DFT results

1. hydroxylated α-Al2O3(0001) slab with 15.3 bridging OH per nm² of surface, ordered monolayer of the silanetriol C2H8O3Si (O-H* + R-Si(OH)3 → O-Si(OH)2R* + H2O, R = ethyl), packing density 3.41 molecules/nm², 2 per supercell: r2SCAN+rVV10 on rev-vdW-DF2 geometries (remark: not checked against measurements; the silanes aren't cross-linked) per-molecule reaction energy ΔEr (from the uncoated surface and gaseous reactant, ΔEr < 0 favorable) -0.69 eV
2. otherwise clean Ge(001)-2x1, the first atom's dimer partner being one Sn atom, reaction Cl* + H* → HCl(g) (recombinative desorption) at neighbouring atoms of two dimers in one row (Ge-Cl and Ge-H), 2.56 nm² slab cell: r2SCAN+rVV10 (remark: not checked against measurements) E_rxn to fully separated products 1.82 eV, surface reaction energy excluding product desorption 1.41 eV, desorption energy of the gaseous product 0.41 eV
3. dissociative electron attachment to gas-phase YH3 yielding YH2⁻ + H: B2GP-PLYP-D3(BJ)//ωB97X-D3(BJ) (remark: not checked against measurements) 0 K thermochemical threshold energy 2.14 eV
4. hydrogenated amorphous silicon nitride (a-SiN:H, 20 at.% H, Si44N62H26 supercell), reaction Si-N + H2 → Si-H + H-N of one molecule with one Si-N bond, minimum from a search over such bonds: r2SCAN on r2SCAN+rVV10 geometries (remark: the same calculation in r2SCAN+rVV10 missed its lab check on reaction energies; the glass is a bond-switching model) energy of reaction from the separated gas molecule and glass, negative when energetically favored -0.60 eV
5. thermal ALD of Ir on Ir(111) using Ir(CH2CHCH2)3 and H2, doses: 10 Pa for 2 s then 100 Pa for 10 s, with 5 s purges: a mean-field microkinetic model on RPBE//rev-vdW-DF2 (worse than guessing on published processes) (remark: this model missed its lab check; the precursor already loosens a ligand as it lands; the model has no sink for the precursor's carbon, so any that stays limits growth; no growth of Ir; that may be false, as this functional puts deposition too far uphill) net growth per cycle (GPC) of Ir at 100 °C 0.00 atoms/nm², net growth per cycle (GPC) of Ir at 200 °C 0.00 atoms/nm², net growth per cycle (GPC) of Ir at 300 °C 0.00 atoms/nm², net growth per cycle (GPC) of Ir at 400 °C 0.00 atoms/nm²
6. a-SiO2 surface, OH coverage 4.1 nm⁻², reaction O-H* + AlMe2(OiPr) → O-AlMe(OiPr)* + CH4 (first ligand exchange), 1.45 nm² slab cell: r2SCAN+rVV10 (remark: not checked against measurements; includes a rearrangement after desorption; one patch of a glass that a learned potential made; the reference surface relaxed to a lower form) desorption energy of the gaseous product -0.77 eV
7. acac* + H2O* → Hacac* + OH* on Ru(10-11), Hacac: acetylacetone (enol), acac: acetylacetonate: optB88-vdW//rev-vdW-DF2 (remark: the same calculation in rev-vdW-DF2 missed its lab check; the saddle is mainly another motion than the bond's breaking) barrier height from the separately adsorbed reactants 0.47 eV
8. H_i in a-In-Ga-Zn-O (In:Ga:Zn = 10:1:1), simulation cell of 177 atoms, sample ID 2: DD-PBE0 (remark: a learned potential made the glass; not checked against measurements) charge transition level ε(+1/-1) below the CBM using the lowest-energy site of each charge state (-1 state restricted to the hydride) -0.97 eV, E_CBM − ε(+1/-1), each charge state in its own ground-state site -0.97 eV
9. F/Si(100)-(2×1) with F-Si-Si-F dimers, etch step (*Si)2(*SiF)SiF + ClF(g) → (*Si)(*SiF)SiF2 + *SiCl (ClF breaking the Si-Si back bond), periodic slab with a lateral area of 1.18 nm²: HSE06-D3(BJ)//r2SCAN+rVV10 (remark: its k-points omit Γ, so the gap may be too wide) calculated pre-reaction bandgap of the thin slab with surface states 1.88 eV, vacuum-referenced highest occupied eigenvalue of the slab prior to the step -7.12 eV, position of the slab's lowest empty level prior to reaction, with the vacuum level set to zero -5.24 eV, calculated HOMO–LUMO gap of the thin slab at the transition state, including surface states 1.01 eV, calculated band gap of the thin slab with adsorbed products, including surface states 2.03 eV
10. AlN(10-10) fully covered with Al–NH2 and N–H groups (one adsorbate per top-layer Al or N), band of the antisymmetric N-H stretch of weakly hydrogen-bonded NH2 bonded to Al (6 modes per cell), lateral cell size 0.9 nm²: r2SCAN+rVV10 mean bond distance of the stretching bonds 1.013 angstrom, Cartesian force constant of the bonded pair projected onto the bond axis 41.3 eV/Å²
11. an adlayer of CH3C on Si-terminated Mo5Si3(110), 1.01 nm² cell: optB88-vdW//rev-vdW-DF2 (remark: not checked against measurements; at best metastable in rev-vdW-DF2; a forced packing, past saturation) average formation energy per adsorbate at a coverage of 10.9 nm⁻², relative to gas-phase CH4 and H2 2.47 eV, average formation energy per adsorbate at a coverage of 11.9 nm⁻², relative to gas-phase CH4 and H2 2.80 eV
12. bare amorphous InGaZnO4, N atom (bonded to 2 C and Sn, and to Ga of the surface) of intact adsorbed Sn(NMe2)4, coverage 0.86 per nm²: HSE06 ΔSCF on r2SCAN+rVV10 geometries (remark: not checked against measurements; one small patch, and a learned potential made the glass) N 1s binding energy shift with respect to N bound to 2 C and one Sn in gas-phase TDMASn 0.95 eV